First-principles data

With rVV10, we obtain for a neutral Al antisite on the Pt site in rhombohedral CoPt₂Al₄ (space group R3̄m) (relative to the pure elements, supercell of 28 atoms) (remark: doubtful: it includes the strain energy of another functional's geometry) an energy of formation of 3.29 eV. Calculations on a neutral O self-interstitial in monoclinic Sr₂AgAuO₄ (space group C2/m) (relative to the pure elements, supercell of 24 atoms) with DFT (r2SCAN) yield an energy of formation of 0.90 eV. Calculations on a neutral Ga interstitial in In3GaTeSe3 (space group Pmn21) (32-atom cell, from the pure elements) with DFT (LDA) (remark: doubtful: it includes the strain energy of another functional's geometry) yield an energy of formation of 0.74 eV. With SOGGA11, we obtain for a neutral Pd vacancy in tetragonal FePd₂Cu (space group P4/mmm) (relative to the pure elements, supercell of 32 atoms) (remark: doubtful: it includes the strain energy of another functional's geometry) an energy of formation of 1.19 eV. Calculations on a neutral Co-on-Cu antisite in NbCo4Cu (space group F-43m) (24-atom cell, from the pure elements) with DFT-PBEsol yield an energy of formation of 0.11 eV. Calculations on a neutral Ti antisite on the Mn site in cubic TiMo₂Mn (space group F4̄3m) (relative to the pure elements, supercell of 32 atoms) with r²SCAN+rVV10 yield an energy of formation of -0.20 eV. With DFT-PBEsol, we obtain for a neutral I vacancy in hexagonal Rb₃OI (space group P6₃/mmc) (relative to the pure elements, supercell of 30 atoms) an energy of formation of 3.62 eV. With hybrid DFT (HSE06), we obtain for a neutral S antisite on the Se site (site 5 of 5) in trigonal Be₂Zn₄SSe₅ (space group P3m1) (relative to the pure elements, supercell of 48 atoms) an energy of formation of -0.07 eV. With r²SCAN+rVV10, we obtain for a neutral Mg antisite on the Hg site in rhombohedral MgHgS₂ (space group R3̄m) (relative to the pure elements, supercell of 28 atoms) (remark: doubtful: it includes the strain energy of another functional's geometry) an energy of formation of -1.08 eV. With DFT (LDA), we obtain for a neutral U-on-Au antisite in UAuCu4 (space group F-43m) (24-atom cell, from the pure elements) (remark: not the ground state; doubtful) an energy of formation of 0.78 eV. Calculations on a neutral Cd-on-Ni antisite in NiCdF6 (space group R-3) (32-atom cell, from the pure elements) with DFT (r2SCAN) yield an energy of formation of 2.98 eV. With GAM, we obtain for a neutral Ag antisite on the Bi site in rhombohedral Ag₃Bi₃ZrS₈ (space group R3̄m) (relative to the pure elements, supercell of 30 atoms) (remark: doubtful: it includes the strain energy of another functional's geometry) an energy of formation of 1.59 eV.